Calculated properties

NbWS$_{4}$ (space group #8) by PBE+D3(BJ) -> d$_{min}$(W–first shell) 2.407 Å, distance from W to its farthest first-shell neighbor 2.421 Å
HfWO5 (space group C2) by r²SCAN -> d$_{min}$(W–first shell) 1.782 Å, distance from W to its farthest first-shell neighbor 2.135 Å
ordered Hf$_{0.5}$Ti$_{0.5}$WO$_{4}$ (space group #10) by r²SCAN -> d$_{min}$(W–first shell) 1.914 Å, distance from W to its farthest first-shell neighbor 2.047 Å
ordered W$_{0.75}$Mo$_{0.25}$Si$_{2}$ (space group #10) by PBEsol -> d$_{min}$(W–first shell) 2.601 Å, distance from W to its farthest first-shell neighbor 2.618 Å
tetragonal tungsten trioxide (space group #129), (110) in-plane biaxial strain of -3% by PBE (remark: doubtful) -> d$_{min}$(W–first shell) 1.753 Å
ordered W$_{0.75}$Mo$_{0.25}$Te$_{2}$ (space group #6) by PBE+D3(BJ) -> d$_{min}$(W–first shell) 2.713 Å, distance from W to its farthest first-shell neighbor 2.853 Å
W$_{3}$AlMo$_{2}$N$_{6}$ (space group #8) by PBE -> d$_{min}$(W–first shell) 2.105 Å, distance from W to its farthest first-shell neighbor 2.268 Å
ordered WS$_{0.25}$Se$_{1.75}$ (space group #6) by PBE+D3(BJ) -> d$_{min}$(W–first shell) 2.410 Å, distance from W to its farthest first-shell neighbor 2.543 Å